At the HSE06 (relaxed in HSE06) level, N on O's site in amorphous In-Ga-Zn oxide (In:Ga:Zn = 2:1:2) (at an O site originally bonded to Zn at 1.96 Å, In at 2.10 Å, In at 2.18 Å, In at 2.33 Å) (remark: a learned potential made the glass; not checked against measurements, and a related check on crystals missed; one site in one model; may include the glass's own relaxation; includes a lasting rearrangement of the glass) shows a transition level below conduction band (+1/0) of 0.09 eV, a transition level above valence band (+1/-1) of 2.13 eV and a transition level above valence band (+1/0) of 2.36 eV.
According to DD-PBE0, an interstitial H2O (molecular or as 2 OH) in a-In-Ga-Zn-O with In:Ga:Zn = 5:1:3 (mean over sites beside voids, Fermi level at the conduction band minimum, against water vapour) (remark: a learned potential made the glass; not checked against measurements, and a related check on crystals missed; without dispersion) has a formation energy (charge 0, as two hydroxyls) of -1.06 eV and a formation energy (charge 0, as a whole molecule) of -0.15 eV.
According to rev-vdW-DF2//r²SCAN+rVV10, the O3/Ge(100) adsorption system, bare p(2×2) substrate with buckled dimers (coverage 0.78 per nm², reacted: split into O (on Ge) and O2 (on Ge), 1 O-O bond opened) (remark: the same calculation in r2SCAN+rVV10 missed its lab check; other products may be lower) has a reactive adsorption energy from the gas (negative if exothermic) of -5.81 eV.
At the PBE0-D3(BJ) level, gaseous TaCl4(OSiH3) shows a shortest Ta-Cl distance (centre to ligand) of 2.283 Å, a longest Ta-Cl distance (centre to ligand) of 2.334 Å, a Ta-O distance (centre to ligand) of 1.831 Å, an intrinsic atomic orbital charge on the central Ta of 1.46 e and a Bader charge on the central Ta of 2.73 e.
At the scalar-relativistic ωB97M-V level, an isolated pair of neutral Cu and Re atoms (lowest electronic state found, relative to the separate atoms) (remark: not checked against measurements) shows an interaction energy (0.35 Å apart) of 7671.9 eV, an interaction energy (0.4 Å apart) of 5172.5 eV, an interaction energy (0.45 Å apart) of 3615.4 eV, an interaction energy (0.5 Å apart) of 2595.1 eV, an interaction energy (0.6 Å apart) of 1382.3 eV and an interaction energy (0.7 Å apart) of 746.8 eV.
At the CCSD(T)//ωB97X-D3(BJ) level, the gas-phase dissociative ionization e⁻ + AlH2(nBu) → AlH2⁺ + nBu + 2 e⁻ (remark: not checked against measurements) shows a thermochemical threshold energy at 0 K of 10.43 eV.
According to r2SCAN meta-GGA, a Zn atom (neighbours O at 1.91, 1.94, 1.95 and 2.12 Å; H at 1.82 Å; nearest metal In at 3.22 Å; 1.82 Å from the defect) at interstitial H (charge 0; as H on metal; nearest metals Zn at 1.8 Å, Ga at 2.7 Å, Zn at 2.8 Å, Ga at 3.1 Å and Ga at 3.2 Å) in amorphous InGaZnO4 (cooled at 3 K/ps) (remark: a learned potential made the glass; the isotropic part lacks core polarization; this form is never the stable one in HSE06) has an isotropic ⁶⁷Zn hyperfine coupling of -59.7 MHz, a principal ⁶⁷Zn hyperfine value (smallest in size) of -39.7 MHz, a principal ⁶⁷Zn hyperfine value (middle in size) of -64.6 MHz and a principal ⁶⁷Zn hyperfine value (largest in size) of -74.8 MHz.
According to PBEsol (partly with r²SCAN force constants) + T-matrix and Boltzmann transport, the silicon monovacancy (V_Si) in diamond cubic silicon (Fd-3m) ([defect] = 1×10²⁰ cm⁻³, q = +2, ignoring scattering from mobile carriers) (remark: the same calculation in r2SCAN missed its lab check on dopants that give free carriers; the change in the bonds probably reaches beyond the atoms calculated; from a small supercell, whose images affect the defect strongly; a lower structure may have been missed; this charge state may not be the stable one; rough, as an atom is too loosely held to be harmonic; sensitive to a small gap between the defect's levels) has a lattice thermal conductivity at 300 K (free paths limited by boundaries to 20 nm) of 10.2 W/(m K), a lattice thermal conductivity at 300 K (free paths limited by boundaries to 100 nm) of 16.3 W/(m K) and a lattice thermal conductivity at 300 K (free paths limited by boundaries to 1000 nm) of 21.4 W/(m K).
At the r²SCAN-D4//ωB97X-D3(BJ) level, the gas-phase dissociative electron attachment e⁻ + AlMe2(AsH3) → AlMe2⁻ + AsH3 (remark: not checked against measurements) shows a thermochemical threshold energy at 0 K of -0.35 eV.
At the CCSD(T)//ωB97X-D3(BJ) level, the HCOF + F channel of gas-phase CHF2O dissociation (parent molecule: difluoromethoxy radical) (remark: not checked against measurements) shows a bond dissociation energy at 0 K of 1.03 eV.
According to r2SCAN meta-GGA, an In atom (neighbours O at 2.12, 2.12, 2.15, 2.17 and 2.24 Å; nearest metal In at 2.98 Å; 2.57 Å from the defect) at an O vacancy (charge +1; the missing O was bonded to 3 In and 1 Zn; nearest metals Zn at 2.0 Å, In at 2.1 Å, In at 2.6 Å, In at 3.1 Å and Zn at 3.6 Å) in amorphous mixed oxide of indium, gallium and zinc in the atomic proportions 4:2:3 (remark: not checked against measurements; a learned potential made the glass; it may ionize in a larger cell; this method's Ga and In couplings were 30 to 70% too small in two measured radicals; the isotropic part lacks core polarization; this form is never the stable one in HSE06) has an isotropic ¹¹⁵In hyperfine coupling of 266 MHz, a principal ¹¹⁵In hyperfine value (smallest in size) of 260 MHz, a principal ¹¹⁵In hyperfine value (middle in size) of 261 MHz and a principal ¹¹⁵In hyperfine value (largest in size) of 277 MHz.
At the harmonic transition-state theory on RPBE//rev-vdW-DF2 level, the reaction Rh(C2H4)2(Cp)* → Rh(C2H4)(Cp)* + C2H4* on Rh(111) precovered with 1.3 (Cp) per nm² (surface cell area 1.57 nm²) (remark: may be too fast, as any rise to the separated fragments isn't counted; the reactant is unbound in this method, so this means little) shows a log10 of the forward rate constant in s⁻¹ (200 °C) of 5.5, a log10 of the forward rate constant in s⁻¹ (300 °C) of 7.2 and a log10 of the forward rate constant in s⁻¹ (400 °C) of 8.4.
According to PBEsol ΔSCF on r²SCAN+rVV10 geometries, a surface Al atom (bonded to 3 N, and to N of the adsorbate; level with the adsorbate-free surface's top heavy atom; one of 2 alike) beside intact adsorbed SiH(NMe2)3 on bare AlN(10-10) surface (1.08 nm⁻² coverage) (remark: its lab check passed, but had no case like this; its calibration, in a metal, may not carry over; at best metastable, as a reacted form is lower) has a core-level Al 2p3/2 binding energy (from the vacuum level of the adsorbate-free surface, calibrated to one measured line) of 77.87 eV.
According to LAK on r²SCAN geometries, the 24 Zn atoms in amorphous In-Ga-Zn oxide (In:Ga:Zn = 3:1:2) (defect-free, quenched sample 6) (remark: such values missed their lab check; a learned potential made the glass) has a mean size of the quadrupole coupling C_Q of ⁶⁷Zn (over all) of 18.4 MHz, a mean size of the quadrupole coupling C_Q of ⁶⁷Zn (over the 15 bonded to 4 O) of 20.9 MHz and a mean size of the quadrupole coupling C_Q of ⁶⁷Zn (over the 7 bonded to 5 O) of 13.9 MHz.
According to rev-vdW-DF2//r²SCAN+rVV10, iPrOH adsorbed on bare α-Al2O3(0001) (not dissociated, surface concentration 0.73E14 cm-2) has an adsorption energy (negative if bound) of -1.64 eV.
According to r2SCAN meta-GGA, interstitial H near the interface of pseudomorphic Al0.25Ga0.75N on GaN(0001) (2.7 Å into the GaN from interface 1, the Ga face, (0001), of GaN against Al0.25Ga0.75N, bonded to 1 Ga + 1 N at charge +1, bonded to 3 Ga at charge -1) (remark: one site in one model; one charge is only metastable; the same calculation in HSE06 missed its lab check) has a transition level above valence band of GaN (+1/0) of 2.99 eV.
At the CCSD(T)//ωB97X-D3(BJ) level, gaseous NO (name: nitric oxide) (remark: not checked against measurements) shows a vertical ionization energy of 9.54 eV, an adiabatic ionization energy of 9.21 eV and an anion vertical detachment energy of 0.36 eV.
According to DD-r²SCAN, P on O's site in alpha-quartz SiO2 (P3221) (net spin 1 μB at charge +4 and 0 μB at charge +3, in a metastable form at charge +4) (remark: it has rearranged away from the named sites; one charge is never the lowest (negative U); an unsure charge correction) has a mass-weighted displacement ΔQ between the charge states (+4/+3) of 14.43 amu^½ Å and a largest displacement of an atom between the charge states (+4/+3) of 1.24 Å.
According to RPBE on rescaled r²SCAN geometries, an isolated 0.64 nm thick (0001) slab of hexagonal ruthenium (Ru) (P63/mmc) (3 atomic planes, ordered array of 7.9 F adatoms per nm² on the upper surface, at 300 K, current flow in the [11-20] direction) (remark: not checked against measurements) has a ballistic conductance per width of 11.7 G₀/nm, a ballistic conductance per cross-sectional area of 1.41 ×10¹⁵ S/m², a ratio to the bulk's ballistic conductance per area of 0.981, a ratio to the bulk's conductivity (at the same constant relaxation time) of 0.828 and a ratio to the clean film's ballistic conductance (along the same crystal direction) of 0.875.
According to B2GP-PLYP-D3(BJ)//ωB97X-D3(BJ), the gas-phase dissociative electron attachment e⁻ + NbF4Cl → NbF4⁻ + Cl (remark: not checked against measurements) has a thermochemical threshold energy at 0 K of 2.05 eV.
At the ωB97M-V//ωB97X-D3(BJ) level, gaseous AlCl2(thf) (name: dichloro(tetrahydrofuran)aluminium) (remark: not checked against measurements) shows an adiabatic electron affinity (the anion is in loosely held pieces) of 1.64 eV.
According to r²SCAN+rVV10, P42/nmc-phase Hf0.5Zr0.5O2 with 6.25% Gd and 3.12% Si cation substitution, compensated by vacancies on 1.56% of the O sites (cell and ions relaxed to zero stress, single Zr15Hf14Gd2SiO63 SQS cell) has an effective coordination number of Gd of 7.8, a mean bond length of Gd of 2.347 Å, an effective coordination number of Hf of 6.7, a mean bond length of Hf of 2.145 Å, an effective coordination number of Zr of 6.5 and a mean bond length of Zr of 2.142 Å.
According to r²SCAN on r²SCAN+rVV10 geometries, the reaction Si-OH + NH3 → Si-NH2 + H2O of one molecule with one Si-OH bond in OH-containing amorphous SiO2 (OH/Si molar ratio 1/6, cell composition Si36O75H6) (attack at Si in 4-fold O coordination, leaving O attached to 1 H and 1 Si with a bond angle of 125°, at one 1.61 Å bond selected for a low-energy TS) (remark: barely checked against measurements; the glass is a bond-switching model; other bonds change too; probably about 0.2 eV too low, to judge by coupled cluster on molecules; includes the molecule's move from another atom, where it may react more easily) has an activation barrier (from the molecule's lowest state beside the bond) of 1.24 eV.
At the r²SCAN+rVV10 level, Al+V co-substituted ZrO2 with the tetragonal P42/nmc structure (cation-site fractions: 6.25% Al, 6.25% V) (cell and ions relaxed to zero stress, single Zr28Al2V2O64 SQS cell) (remark: this method missed its lab check; the tetragonal cell is distorted, and is tetragonal only on average) shows a mean static permittivity (at fixed strain) of 30.7, a lowest principal static permittivity (at fixed strain) of 19.7, a middle principal static permittivity (at fixed strain) of 34.7 and a highest principal static permittivity (at fixed strain) of 37.6.